Q: What does r²SCAN+rVV10 give for a freestanding (101)-oriented HfO₂ thin film 4 cation layers thick, cut from the ferroelectric orthorhombic Pca2_1 phase (Ps along c, 1 × (F⁻ adsorbed on the + face, F replacing O on the − face) per cell of area 36 Å²) (remark: not checked against measurements)?
A: The mean bond length of F bound to 1 cation (at the polarization's positive face) is 1.93 Å, the mean Bader charge of F bound to 1 cation (at the polarization's positive face) is -0.73 e, the average bond length of 2-fold coordinated O at the positive polar surface is 2.00 Å, the mean Bader partial charge on oxygen atoms bridging 2 cations at the face toward which the polarization points is -1.26 e, the average bond length of 3-fold coordinated O at the positive polar surface is 2.11 Å and the mean Bader partial charge on oxygen atoms bridging 3 cations at the face toward which the polarization points is -1.31 e.

Q: What does r²SCAN+rVV10 give for a free-standing (011) film of 8 cation layers cut from polar orthorhombic (Pca21) ZrO2 (polar axis c, with 1 × (F⁻ added on the positive face and O replaced by F on the negative face) per 38 Å² cell) (remark: not checked against measurements)?
A: The mean bond length of F bound to 1 cation (at the polarization's positive face) is 1.91 Å, the mean Bader charge of F bound to 1 cation (at the polarization's positive face) is -0.70 e, the average bond length of 2-fold coordinated O at the positive polar surface is 1.99 Å, the mean Bader partial charge on oxygen atoms bridging 2 cations at the face toward which the polarization points is -1.25 e, the average bond length of 3-fold coordinated O at the positive polar surface is 2.11 Å and the mean Bader partial charge on oxygen atoms bridging 3 cations at the face toward which the polarization points is -1.30 e.